α-cristobalite SiO2(101) terminated by 4.9 non-geminal single silanol groups per nm², reaction O-AlMe2* → O-Al(CH2)* + CH4 (hydrogen transfer between ligands; following O-H* + AlMe3 → O-AlMe2* + CH4; the grafted Al is bonded to one O and one OH of the surface), 1.63 nm² supercell by transition-state theory on RPBE//r²SCAN+rVV10 (remark: not checked against measurements; a lower path may exist) -> log10(k/s⁻¹) at 100 °C -26.2, log10(k/s⁻¹) at 200 °C -17.9, log10(k/s⁻¹) at 300 °C -12.5, log10(k/s⁻¹) at 400 °C -8.6
otherwise clean silicon (001)-(2×1) surface, reaction SiHCl* → SiH* + Cl* (decomposition of an adsorbed fragment; the group's Cl moves to a surface Si atom that is two bonds from its site) bridging the two atoms of one dimer (Si and Si), 2.36 nm² supercell by transition-state theory on rev-vdW-DF2//r²SCAN+rVV10 (remark: r2SCAN+rVV10 missed its lab check on barriers) -> log10(k/s⁻¹) at 400 °C 7.8, log10(k/s⁻¹) at 600 °C 8.8, log10(k/s⁻¹) at 800 °C 9.5, log10(k/s⁻¹) at 1000 °C 9.9